First-principles data

Task: estimate the DFT-LDA result for In4GaAs5 (100) (No. 119) (slab thickness = 6.4 Å) (remark: doubtful: it includes the strain energy of another functional's geometry).
Answer: surface energy σ 0.73 J/m^2

Q: What does SevenNet-0 (machine-learned potential) give for a neutral Se-on-Te antisite (Se_Te) (site 3 of 5) in CdZn5SeTe5 (No. 156) (36-atom simulation cell, with respect to the elemental phases)?
A: The formation energy is -0.31 eV.